Simulation summary

Formula	Symmetry	System	Theory	Lowest optical phonon at the zone centre (negative if imaginary) [cm⁻¹]
V5WRu4	P4/mmm, no. 123	-	DFT (PBEsol)	66.00
V7Cr6	R-3m, no. 166	-	MACE-MPA-0 (machine-learned potential)	95.28
Mo2CrMn	Fm-3m, no. 225	-	SevenNet-l3i5 (machine-learned potential)	-122.9
Ag12AuSb3	Fmm2, no. 42	-	PET-MAD-S 1.6 (machine-learned potential)	52.94
La2ZrN2Se2	I4/mmm, no. 139	-	PET-OMat-S+D3(BJ) (machine-learned potential)	-144.8
Al5PAs4	R-3m, no. 166	-	PET-OMAD-S (machine-learned potential)	67.20
CaTlO3	Pm-3m, no. 221	-	optB88-vdW	-188.6
C14H4Cl6N4	P-1, no. 2	-	rVV10	44.72
C14H8S6	P2_1/c, no. 14	external pressure of 1 GPa	rVV10	15.75
C14H18Cu2Cl4N2	C2/m, no. 12	-	rVV10	-254.9
BaCaAg2As2	P-3m1, no. 164	-	DFT (PBEsol)	29.42
C30H32N2O2	P-1, no. 2	external pressure of 1 GPa	rVV10	53.98
URhGa5	P4/mmm, no. 123	-	DFT (PBEsol)	101.8
WMoPt2	P4/mmm, no. 123	-	DFT (PBEsol)	94.19
CdSc2S4	R-3m	-	PET-MAD-S 1.6+D3(BJ) (machine-learned potential)	57.71
AuMgBi	P3m1, no. 156	-	MACE-MPA-0 (machine-learned potential)	28.11